| Formula | Space group | System | Method | Remark | Fermi contact term for ⁶⁹Ga [MHz] | b(⁶⁹Ga) (axial hf term, A∥ = a + 2b) [MHz] |
|---|---|---|---|---|---|---|
| wurtzite gallium nitride | - | nearest-neighbor O_N–F_i pair, charge +1, spin 1/2, about C1 symmetry, nucleus: Ga with 4 N at 1.95 to 1.96 Å, 2.7 Å from the atom with the most spin | HSE06 | this charge is never the stable one; the isotropic part lacks core polarization | -25.4 | 0.68 |
| IGZO | P2/m, monoclinic | nearest-neighbor F_O–F_i pair, Ga and Zn ordered in rows, charge +1, spin 1/2, on the O site with 2 Ga and 2 Zn at a mean 1.99 Å, about C1 symmetry, nucleus: Ga with 5 O at 1.89 to 2.09 Å, 3.5 Å from the atom with the most spin | PBEsol on HSE06 geometries | the isotropic part lacks core polarization | -44.5 | 1.78 |
| zincblende gallium arsenide | - | Cl_As defect, charge +1, spin 1/2, about C3v symmetry, nucleus: Ga with 4 As at 2.45 Å, 4.0 Å from the atom with the most spin, mean of 3 alike | PBEsol on HSE06 geometries | this charge is never the stable one; the isotropic part lacks core polarization | 144 | 3.93 |
| beta-Ga2O3 | C2/m | Mg on Ga's site, charge +1, spin 1, on the Ga site with 6 O at a mean 2.00 Å, about C1 symmetry, nucleus: Ga with 4 O at 1.81 to 1.90 Å, 3.34 Å from the atom with the most spin | DD-PBE0 on HSE06 geometries | the isotropic part lacks core polarization | -29.4 | -0.51 |
| zincblende gallium phosphide | - | Ga_i defect, charge 0, spin 1/2, about Cs symmetry, nucleus: Ga with 3 P at 2.30 to 2.43 Å and 1 Ga at 2.67 Å, part of the defect and with the most spin | DD-PBE0 on HSE06 geometries | this charge is never the stable one; the state is in doubt; the isotropic part lacks core polarization | 1612 | 74.0 |